HLE16 predicts that a freestanding sheet of Pb4O2SBr2 [C2/m, #12] (1 layer) has an ionization potential (IP) of 6.90 eV.